Calculated properties

According to HSE06 on r²SCAN geometries, an O atom (bonded to 1 In and 3 Zn; 3.84 Å from the defect) at interstitial H (charge +1; as a hydroxyl; nearest metals Zn at 2.2 Å, Ga at 2.4 Å, Zn at 2.6 Å, Zn at 2.7 Å and In at 2.7 Å) in a-InGaZnO$_{4}$ model prepared by cooling at 270 K/ps (remark: such values missed their lab check; a learned potential made the glass) has an oxygen-17 quadrupolar coupling C_Q of 1.69 MHz.